First-principles data

According to TASK, Ag₃AsS₄ (Pmn2₁) (+2% equibiaxial strain in (100)) has a directionally averaged hole effective mass (harmonic mean) of 0.949 mₑ.